compound & space group & method & remark & result \\
\hline
HfTa5Mo4 & P4/mmm & DFT-r2SCAN & - & electronic density of states at the Fermi level N(E$_F$) 0.91 per eV per atom \\
Ca$_2$MnRh$_4$As$_3$ & P$\bar{4}$m2, no. 115 & DFT-r2SCAN & - & product of resistivity and electron mean free path along the least favourable axis 76.7 ×10⁻¹⁶ Ω m² \\
Y$_3$Zn$_9$In$_2$ & Immm, no. 71 & DFT-r2SCAN & metallic, and in good metals electrons carry most of the heat & bulk/shear modulus ratio 1.75; longitudinal speed of sound 4.51 km/s; transverse sound velocity 2.57 km/s; average speed of sound 2.85 km/s; θ$_D$ 320 K; κ$_{ph}$,min 0.76 W/(m·K) \\
FeNiRh$_6$ & P4/mmm, no. 123 & DFT-r2SCAN & - & Fe-site V$_{zz}$ -1.17 ×10²¹ V/m²; Fe quadrupolar asymmetry parameter η$_Q$ 0.00; Ni-site V$_{zz}$ 0.36 ×10²¹ V/m²; Ni quadrupolar asymmetry parameter η$_Q$ 0.00; abs(C$_Q$) for Ni 1.43 MHz; highest nuclear quadrupole resonance frequency of nickel 0.713 MHz \\